First-principles data

Formula, Method, Result
formation of MoO(NH)* and H2O* from MoO(NH)(OH)* and H* on the (001) facet of β-Mo2N terminated by both molybdenum and nitrogen, rev-vdW-DF2, "length of the breaking Mo-O bond in the transition state 3.39 Å; transition-state O–H distance for the bond being formed 1.34 Å; transition-state imaginary-mode wavenumber with immobile slab atoms, sign dropped 1290 cm-1; net atomic Bader charges summed over the adsorbate in the transition state -1.33 e; zero-point vibrational energy correction to the forward reaction barrier -0.06 eV"
reaction MoO(Cp)* → Mo(Cp)* + O* on Mo(321), rev-vdW-DF2, "length of the breaking Mo-O bond in the transition state 2.51 Å; transition-state imaginary-mode wavenumber with immobile slab atoms, sign dropped 137 cm-1; net atomic Bader charges summed over the adsorbate in the transition state -1.96 e; zero-point vibrational energy correction to the forward reaction barrier -0.06 eV"